Simulation summary

Calculations on Mo2MgO7 (space group #14) with hybrid DFT (HSE06) yield a calculated bandgap of 5.1 eV. With DD-r2SCANH with spin-orbit coupling, we obtain for GeSeS (space group #14) a calculated bandgap of 3.0 eV. With hybrid DFT (HSE06), we obtain for PdBa4O6 (space group #167) a calculated bandgap of 2.9 eV. Calculations on CaSiTeO6 (space group #149) with r2SCANh yield a calculated bandgap of 5.4 eV. With hybrid DFT (HSE06), we obtain for Sn2ZnMgAs2P2 (space group #5) a calculated bandgap of 1.3 eV. With DD-RSH-CAM with spin-orbit coupling, we obtain for AlCd2AgSe4 (space group #121) a calculated bandgap of 2.3 eV. Calculations on Ca5Nb4O15 (space group P-3c1) with hybrid DFT (HSE06) yield a calculated bandgap of 4.6 eV. With hybrid DFT (HSE06), we obtain for Pd2S3 (space group #59) a calculated bandgap of 1.0 eV.